Simulation summary

At the PET-OMAD-S (machine-learned potential) level, Cr3Si-type Ti3Pt (+2% (111) biaxial strain, out-of-plane dimension fixed) shows a lowest Γ-point phonon frequency excluding acoustic modes (imaginary reported as negative) of 114.8 cm^-1. According to PBEsol, monoclinic Br4 Cl2 Cs3 Rb3 (space group C2) has a conduction-band effective mass of 0.38 m₀. According to MACE-MPA-0 (machine-learned potential), monoclinic Al3 C1 N2 Ti6 (space group Cm) has an enthalpy of formation of -1.04 eV atom⁻¹. At the HSEsol level, Pt4BP (space group P4/mmm) shows a calculated Eg of 0.00 eV. According to r2SCAN, orthorhombic Ga3 Hf1 Nb2 Ni6 (space group Immm) has a cell volume per atom of 13.3 Å^3/atom. According to PET-OMAD-S (machine-learned potential), rhombohedral Mg4 S3 Se2 Zn1 (space group R3m) has a cell volume per atom of 23.2 Å^3/atom. At the LDA level, Cd2PbHgSTe3 (space group Pm) shows a cell volume per atom of 33.5 Å^3/atom. At the r2SCAN+D3(BJ)-ATM level, monoclinic Ga2 S1 Se2 (space group Cm) shows a calculated Eg of 1.37 eV. According to optB88-vdW+U, hexagonal Te2 V1 (space group P-6m2) (+2% biaxial strain parallel to (0001)) has a net magnetic moment μ of 0.55 Bohr magnetons per atom. At the PBEsol level, rhombohedral Al1 Cu1 O6 Si2 (space group R32) shows an enthalpy of formation of -2.16 eV atom⁻¹. At the PBEsol level, Lu2SiSe (space group P4/mmm) shows an enthalpy of formation of -1.24 eV atom⁻¹. At the PBEsol level, La2Pd2PBiO2 (space group P4mm) shows a theoretical density of 8.301 g/cm^3, an average nearest-neighbor distance ⟨dNN⟩ of 2.414 Å, a unit cell dimension a of 4.201 Å, a c-axis lattice parameter of 8.645 Å and an average nearest-neighbor distance at the 4-coordinate Bi site of 2.735 Å.